Q: What does DFT-HSE06 give for NiSn2 (I4/mcm)?
A: The density of states within about 0.2 eV of the Fermi energy is 0.371 states/eV per atom.